Within PBEsol on HSE06 geometries, S on O's site in bixbyite In2O3 in Ia-3 (charge +3, spin 1/2, about C1 symmetry, nucleus: In with 5 O at 2.07 to 2.25 Å and 1 S at 2.63 Å, 2.63 Å from the atom with the most spin) (remark: this charge is never the stable one; the isotropic part lacks core polarization) is found to have a ¹¹⁵In isotropic hyperfine constant of -56.3 MHz and a ¹¹⁵In anisotropic HF coupling A_aniso (A∥ = A_iso + 2A_aniso) of 2.01 MHz. The Vac_{Zn}-Sn_{Ga} complex in indium gallium zinc oxide in P2/m (Ga and Zn ordered in rows, charge 0, spin 1/2, about C1 symmetry, nucleus: In with 6 O at 2.13 to 2.22 Å, 2.22 Å from the atom with the most spin, the higher in isotropic coupling's size of 2 such) was studied in HSE06 hybrid DFT (remark: this charge is never the stable one; the isotropic part lacks core polarization), where its ¹¹⁵In isotropic hyperfine constant equals -180 MHz and its ¹¹⁵In anisotropic HF coupling A_aniso (A∥ = A_iso + 2A_aniso) equals 1.61 MHz.